Calculated properties

crystal & symmetry & functional & valence spin splitting [meV] & valence spin splitting coefficient α [eV Å] & conduction spin splitting [meV] & conduction spin splitting coefficient α [eV Å] \\
\hline
Cs$_2$TlGaCl$_6$ & Fm-3m & r2SCAN + SOC & 0.00 & 0.00 & 0.00 & 0.00 \\